Simulation summary

## B6 Ba7 Hf1 O18 [#148]
r2SCAN meta-GGA results
net magnetization: 0.00 μB per atom

## Ba2 Bi6 O8 Se3 [#115]
BEEF-vdW results
net magnetization: 0.00 μB per atom

## CdGe7Te8 [R3m]
r2SCAN+rVV10 results
net magnetization: 0.00 μB per atom

## Sn3 Yb1 [#221]
r2SCAN meta-GGA results
net magnetization: 0.00 μB per atom

## NaBa4Be2Zr2B6O18Cl3 [P42nm]
DFT (PBEsol) results
net magnetization: 0.00 μB per atom

## B2 Ca1 O4 [#173]
DFT-LDA results
net magnetization: 0.00 μB per atom

## Ba3 P1 [#162]
r2SCAN+rVV10 results
net magnetization: 0.00 μB per atom

## RuTa4Te4 [Ibam]
vdW-DF3-opt2 results
net magnetization: 0.00 μB per atom

## Ca2 O9 Sr6 Y1 [#148]
r2SCAN+rVV10 results
net magnetization: 0.00 μB per atom

## C2 Li1 Mg1 O3 Ti2 V1 [#160]
r2SCAN meta-GGA results
net magnetization: 0.00 μB per atom

## Cu2 Li1 O3 [#9]
r2SCAN meta-GGA results
net magnetization: 0.00 μB per atom

## C1 N4 Nb1 Ti4 [#194]
r2SCAN meta-GGA results
net magnetization: 0.00 μB per atom